Simulation summary

ScTe (space group P63/mmc), In substituting for Sc, 1 in 16 by DFT-PBEsol → average DOS within approximately ±0.4 eV of the Fermi level 0.588 states/eV per atom
L12 VCo3, platinum-on-vanadium substitution, 1-in-8 replacement by r²SCAN+SOC → average DOS within approximately ±0.4 eV of the Fermi level 1.030 states/eV per atom
trigonal MgScGa (space group P31m), cadmium-on-gallium substitution (next to 6 Mg and 3 Sc), 1-in-9 replacement by DFT-HSE06 → average DOS within approximately ±0.4 eV of the Fermi level 0.249 states/eV per atom
Fe4CoNi2 (space group Fmm2) by DFT-PBEsol → average DOS within approximately ±0.4 eV of the Fermi level 1.095 states/eV per atom, spin polarisation in the vicinity of the Fermi level -28.23 %, largest atomic spin magnetic moment 2.587 Bohr magnetons